- GaAl2BN4 in I-42m, biaxially strained by -1% in the (001) plane: PBEsol lowest q = 0 optical phonon frequency ν_opt (minus sign if imaginary) 262.7 cm^-1, average high-frequency dielectric constant 5.193, κ_l,avg (300 K) 81.60 W/(m·K), in-plane (⊥ c) lattice thermal conductivity at 300 K 85.95 W/(m·K), κ_L,c(300 K) 72.89 W/(m·K), Tr(κ_L)/3 at 300 K with zero isotopic mass variance 85.44 W/(m·K)
- TiGeSi in F222: SevenNet-l3i5 (machine-learned potential) enthalpy of formation -0.49 eV atom⁻¹
- intermetallic TiWPtAl3 in Amm2, [010] axis strained uniaxially by -1%: HSE06 V/N 15.0 Å3/atom
- Si2GeSn in Cm, [010] axis strained uniaxially by -0.5%: HSE06 computed electronic band gap 0.37 eV
- MgZnO2 (magnesium zinc oxide) in P4/nmm, pressure: 4.5 GPa: HSE06+BSE refractive index n at 589 nm with electron-hole interaction 1.984
- CaCu2SiS4 in I-42m: LDA Debye temperature from elastic constants 261.6 K
- Nb2PtS4Se2 in P3m1: rVV10 density of states N(E) averaged over approximately E_F ± 0.2 eV 0.536 states/eV per atom, isotropic shear modulus μ (Hill approximation) 26.41 GPa, Hill Young's modulus E_H 66.36 GPa, elastic stiffness constant C11 135.1 GPa, elastic stiffness constant C12 36.83 GPa, elastic stiffness constant C13 19.71 GPa
- Cu2Ga2Te3S in C2: PET-MAD-S 1.6 (machine-learned potential) enthalpy of formation -0.43 eV atom⁻¹